First-principles data

Compound & Space group & Case & Functional & Remark & Result & experimental value \\
\hline
RbCr(SO4)2 & P-3 & at 300 kelvin & r²SCAN+U & - & frequency below which heat is carried in 100 nm grains (50%) 93 cm-1 & - \\
Mg2NbN3 & C2/c & niobium-on-magnesium antisite defect (NbMg) & r²SCAN with HSE06 band edges & further charges may be stable & zero phonon line (hole capture at charge +2) 1.65 eV; emission peak if radiative (hole capture at charge +2) 1.24 eV & - \\
Mg4MnSe5 & C2/m & - & r²SCAN+SOC & - & magnetic anisotropy constant 0.0060 MJ/m³; magnetic anisotropy energy 0.0076 meV per magnetic atom & - \\
TmIrGe & Pnma & - & DFT-r2SCAN & - & field gradient Vzz (Ir) -14.0 ×10²¹ V/m²; field gradient's asymmetry (Ir) 1; quadrupole coupling size (Ir) 276 MHz; highest NQR line (Ir) 159 MHz & - \\
Ga2Al2Sb2O9 & Pbam & at 300 kelvin & DFT-r2SCAN & - & heat capacity weighted anharmonic linewidth percent of frequency 2.2 & - \\
ErNi2Ge2 & I4/mmm & - & DFT-r2SCAN & - & permittivity at 633 nm (ε1) -0.73 & - \\
Ba4Zn2Ga & R-3m & - & DFT-r2SCAN & - & field gradient's asymmetry (Zn) 0.00; field gradient's asymmetry (Ga) 0.00 & - \\
Y2FeAl3 & R-3m & - & DFT-r2SCAN & - & plasma frequency 3.91 eV; rms Fermi velocity 4.20 ×10⁵ m/s; resistivity times mean free path 14.9 ×10⁻¹⁶ Ω m²; lowest plasma frequency 3.80 eV; highest plasma frequency 4.14 eV; resistivity times mean free path along best axis 13.0 ×10⁻¹⁶ Ω m² & - \\
wurtzite-derived Mg2SbN3 & - & substitutional oxygen on the nitrogen site (ON), Wyckoff site 8b, x = 0.16, y = 0.17, z = 0.39, at equilibrium with the host's decomposition phases & r²SCAN with HSE06 band edges & further charges may be stable & formation energy with Fermi level at valence band top (charge +1) -0.55 eV & - \\
Sr7Os4O19 & C2/m & - & DFT-r2SCAN & - & elastic constant (C46) 4.1 GPa & - \\
NiCu2Au & I4/mmm & 197Au nuclear gamma resonance (NGR) spectrum & DFT-r2SCAN & - & quadrupole splitting (Au) 0.58 mm/s; field gradient Vzz (Au) 5.48 ×10²¹ V/m²; field gradient's asymmetry (Au) 0.00 & - \\
Sc3Hf/SiO2 interface & - & - & DFT-r2SCAN & a learned potential made the glass; the effective work function missed its lab check & unrelaxed work of separation 3.469 J/m² & - \\
amorphous Ti33Bi31Ta24La12 oxide & - & - & DFT-r2SCAN & a learned potential made the glass & static dielectric constant 32.046 & - \\
YSnF7 & P21/c & electrons & HSE06+SOC & - & Seebeck coefficient at 600 K (doping 1e+21 per cm³) -38 μV/K & - \\
Ge with a Sc0.8Ta0.2O1.7 overlayer & - & - & DFT-r2SCAN & a learned potential made the glass; this method failed its lab check & insulator density 4.777 g/cm³; insulator's optical permittivity 4.193 & - \\
C14 Laves phase TaFe2 & - & - & r²SCAN+SOC & - & orbital moments (spins along c, Ta) 0.005 μB; orbital moments (spins along a, Ta) 0.008 μB & - \\
Yb on AlGaSb2(110) & - & - & DFT-r2SCAN & - & interface energy -2.26 J/m² & - \\
Cu2MgSiS4 & I-42m & - & GW (G₀W₀@r²SCAN) & - & calculated band gap 3.1 eV & Cu2MgSiS4 (orthorhombic, Pmn21): band gap 3.2 eV \\
La4CoBr5 & C2/m & - & r²SCAN+rVV10 & - & energy above hull 15 meV/atom; cohesive energy 4.54 eV/atom; density 5.06 g/cm³ & - \\
Y(CH3ON)2(HCO2)3 & C2 & - & DFT-r2SCAN & - & rms displacement along one axis at 298 K (N) 0.174 Å; rms displacement along one axis at 298 K (H) 0.253 Å; rms displacement along one axis at 298 K (Y) 0.094 Å; rms displacement along one axis at 298 K (C) 0.142 Å; rms displacement along one axis at 298 K (O) 0.145 Å & - \\
V2IrGe & P21/m & - & DFT-r2SCAN & - & field gradient Vzz (Ir) -11.9 ×10²¹ V/m²; field gradient's asymmetry (Ir) 0.04; quadrupole coupling size (Ir) 234 MHz; highest NQR line (Ir) 117 MHz & - \\
Pb9TiO11 & P4 & - & r²SCAN+rVV10 and r²SCAN & - & hole polaron mass 3.5 m_e & - \\
4H-SiC with a Sc0.7Mg0.3O1.35 overlayer & - & - & DFT-r2SCAN & a learned potential made the glass & insulator density 3.499 g/cm³; insulator's optical permittivity 3.841 & - \\
Rb3Rh2IrSe6 & C2/m & - & r²SCAN shifted to the HSE06 gap & - & direct absorption at 589 nm 4.9 per μm & - \\